orthorhombic Pd₂B (Pnnm), boron-site gallium (GaB), 1 in every 8 substituted | vdW-DF2 | density of states N(E) averaged over approximately EF ± 0.4 eV 0.310 states/eV per atom
CaPd4Sn2 (I4/mcm), Cu substituting for Pd, 1 in 16 | r2SCAN+D3(BJ)-ATM (remark: doubtful: it includes the strain energy of another functional's geometry) | ΔE_sub 0.73 eV
NiBi₂F₈, neutral fluorine vacancy (VF) (next to 2 Ni) in a sheet, supercell of 33 atoms | r²SCAN | net spin magnetisation per cell 5 μB | largest local spin magnetic moment μ_spin 1.745 μB
trigonal Sc₃Zn₄Si₂ (P31m), silicon-site germanium (GeSi), 1 in every 6 substituted | MACE-MPA-0 (machine-learned potential) | ΔE_sub -0.01 eV
hexagonal YNi₃AlB (P6/mmm), neutral carbon interstitial (Cᵢ), pure-element reservoirs, 36-atom supercell | HSE06 (remark: doubtful: it includes the strain energy of another functional's geometry) | ΔEf 1.97 eV
tetragonal Hf₂Nb₂CN₃ (P4/mmm), neutral carbon vacancy (VC), supercell of 32 atoms | r²SCAN | mean outward relaxation of the nearest neighbours around the defect -0.009 angstrom | largest atomic shift in the host crystal 0.021 angstrom
rhombohedral LaPt₄Zn₂Al (R-3m) | PBEsol | density of states N(E) averaged over approximately EF ± 0.4 eV 0.434 states/eV per atom
rhombohedral InNiO₃ (R3c) | PET-OMat-S (machine-learned potential) | elastic constant C44 52.02 GPa | Poisson's ratio (Voigt–Reuss–Hill average) 0.320 | longitudinal sound speed in the polycrystalline material 5.529 km s⁻¹ | vt (polycrystal) 2.847 km s⁻¹ | ΘD (elastic) 424.0 K